bare W(110), reaction Hf(OiPr)4 → Hf(OiPr)3* + OiPr* (Hf(OiPr)4 = tetraisopropoxohafnium) at a full inhibitor layer of bis(dimethylamino)dimethylsilane (bound by SiMe2(NMe2)2 → SiC4H12N* + C2H6N*; 1.3 per nm²), less one molecule per cell,, 1.48 nm² cell, gas at 10 Pa by transition-state theory on r2SCAN+rVV10 (remark: not checked against measurements; with estimated vibrations) → Arrhenius activation energy of the reaction from the adsorbed state (250 °C) 0.41 eV, log10 of the prefactor of the reaction from the adsorbed state in s⁻¹ (250 °C) 13.1, log10 of the rate constant of the reaction from the adsorbed state in s⁻¹ (250 °C) 9.1, log10 of the reverse rate constant in s⁻¹ (250 °C) 11.7, log10 of the forward rate per site in s⁻¹, ignoring the reverse reaction (250 °C) 4.1
SiOCH, modeled as methylated amorphous SiO₂ with 2.8 Si-CH₃ and 1.4 OH per nm², reaction O-H* + SiH2I2 → O-SiH2I* + HI at a full inhibitor layer of (dimethylamino)trimethylsilane (bound by SiMe3(NMe2) + H* → SiC3H9* + C2H7N; 0.7 per nm²), 1.45 nm² slab cell, gas phase at 10 Pa by transition-state theory on rev-vdW-DF2//r2SCAN+rVV10 (remark: not checked against measurements; one patch of a glass that a learned potential made; the slab may have a lower form; with estimated vibrations) → Arrhenius activation energy of the reaction from the adsorbed state (400 °C) 1.29 eV, log10 of the rate constant of the reaction from the adsorbed state in s⁻¹ (400 °C) 2.4, log10 of the reverse rate constant in s⁻¹ (400 °C) 4.3, log10 of the reaction probability per collision (400 °C) -12.0
clean TiN(100) surface, reaction C2H3O2* + H2O → AcOH + OH* at a full inhibitor layer of acetic acid (bound by AcOH → C2H3O2* + ½ H2; 5.6 per nm²), 1.78 nm² slab cell, gas phase at 10 Pa by transition-state theory on optB88-vdW//r2SCAN+rVV10 (remark: r2SCAN+rVV10 missed its lab check on layers' densities and losses; a higher saddle may lie on the way; the saddle may be that of another motion; the top comes before the co-reactant splits) → Arrhenius activation energy of the reaction from the adsorbed state (250 °C) 1.34 eV, log10 of the rate constant of the reaction from the adsorbed state in s⁻¹ (250 °C) -0.2, log10 of the reverse rate constant in s⁻¹ (250 °C) 11.6, log10 of the reaction probability per collision (250 °C) -13.0
amorphous Ta₂O₅ with 4.7 OH per 100 Å² of surface, reaction Ru(tmm)(CO)3 → Ru(tmm)(CO)2* + CO (Ru(tmm)(CO)3 = tricarbonyl(trimethylenemethane)ruthenium), 1.27 nm² slab cell, gas phase at 10 Pa by transition-state theory on ωB97M-V//r2SCAN+rVV10 (remark: r2SCAN+rVV10 missed its lab check on sticking probabilities; one patch of a glass that a learned potential made; the slab has a lower form) → Arrhenius activation energy of the reaction from the adsorbed state (250 °C) 1.65 eV, log10 of the rate constant of the reaction from the adsorbed state in s⁻¹ (250 °C) -3.2, log10 of the reverse rate constant in s⁻¹ (250 °C) 6.7, log10 of the reaction probability per collision (250 °C) -11.7